crystal, symmetry, functional, result, experimental value
TlPt3O4, Fm-3m, r2SCAN, number of electrons in occupied 2p states per O atom 4.9; occupied O 2p band centre relative to the VBM -5.15 eV, -
Hf2TaNi9, P4/mmm, r2SCAN, worst-axis ρ_0λ 29.7 ×10⁻¹⁶ Ω m², -
Y5Si2Bi2, Cmce, r2SCAN+rVV10, electric field gradient (EFG) V_zz at silicon nuclei 2.22 ×10²¹ V/m²; η of the EFG at Si 0.21; electric field gradient (EFG) V_zz at bismuth nuclei -8.72 ×10²¹ V/m²; η of the EFG at Bi 0.94; unsigned quadrupole coupling constant (QCC) of Bi 89.0 MHz; highest Bi NQR frequency 13.7 MHz, -
ordered Mg0.5Zn2.5Ti2, P4/mmm, r2SCAN, titanium 3d density of states at the Fermi energy per eV per titanium atom 0.72; zinc 3d density of states at the Fermi energy per eV per zinc atom 0.010, -
Tl2UO2Cl4, C2/m, r2SCAN+rVV10, "hole effective mass m_h* at 7° from [100] 1.0 m₀; hole effective mass at 7 degrees from the direction perpendicular to the ab plane 2.4 m₀; m*_h,b 3.3 m₀", -
SnF4, Cmmm, r2SCAN+rVV10, modulus of rigidity 27.4 GPa; tensile modulus 67.2 GPa; Poisson's ratio ν 0.22; calculated density 5.13 g/cm3; inverse volume compressibility 27.4 GPa; Ranganathan–Ostoja-Starzewski anisotropy index 3.3, SnF4 (I4/mmm): density 4.78 g/cm³ (292 K)
YAgSnS3, Pnma, r2SCAN with spin–orbit coupling, spin splitting of the valence band 0.00 meV; k-linear spin-splitting coefficient of the valence band 0.00 eV Å; spin-orbit-induced spin splitting in the conduction band 0.00 meV; spin-splitting parameter α of the conduction band 0.00 eV Å, -
C11H10ClNO2S, P-1, r2SCAN+rVV10, atomic volume 10.7 Å3/atom, -